Cl1 F2 Pr1 [P2_1/m] (ion: F, by: vacancy, directions: 1) was studied in a search for hops corrected in HSE06 (with a learned potential, which alone relaxed some or all structures), where its migration barrier for F by vacancies along the easiest path, by HSE06 equals 0.04 eV.